Computed values

| Compound | Space group | System | Theory | Remark | Vacuum work function [eV] |
|---|---|---|---|---|---|
| Sc2CuS(001) slab | Cmcm, #63 | film thickness 11.2 Å | r²SCAN+D3(BJ)-ATM | - | 3.25 |
| CaNi2P4(100) slab | Fddd, #70 | film thickness 6.4 Å | PBEsol | - | 4.37 |
| HfTi4MoN6 | C2/m | (100) surface, 13.6 Å film | r2SCAN | - | 3.41 |
| CuCrS2 | R3m | (11-20) surface, 5.2 Å film | AM05 | - | 4.84 |
| Mo3N2 | R-3m | (10-11) surface, 7.3 Å film | r2SCAN | - | 4.54 |
| Au5Cu4(001) slab | I4/mmm, #139 | film thickness 3.6 Å | PBEsol | - | 4.95 |
| Mg6AuGa(100) slab | I4/mmm, #139 | film thickness 7.4 Å | HSE06 | - | 3.83 |
| Hf2Rh2In | P4/mbm | (101) surface, 10.3 Å film | HSE06 | - | 3.63 |
| La4RhPd | P4/mcc | (101) surface, 9.5 Å film | WC | - | 1.96 |
| LaTaSi3 | - | (11-20) surface slab, thickness ≈ 9 Å, indices referred to the ordered cell, Ga substituted for the outermost Si | HISS | - | 4.38 |
| full-Heusler TiFe2Si(110) slab | - | film thickness 9.9 Å | PBEsol | - | 4.52 |
| VZnGa2 | I-4m2 | (100) surface, 5.4 Å film | LDA | - | 4.27 |
| C54 TiGe2 | Fddd | (001) surface, 8.7 Å film | LDA | - | 4.29 |
| BaAg2AlSe4 | I222 | (010) surface, 10.7 Å film | HSE06 | - | 5.99 |
| Mn2Fe3Al4 | - | (10-10) surface slab, thickness ≈ 14 Å, indices referred to the ordered cell, Ga substituted for the outermost Al | PBEsol | - | 4.34 |
| RhCoZnSn(110) slab | F-43m, #216 | film thickness 6.4 Å | r2SCAN | doubtful | 4.52 |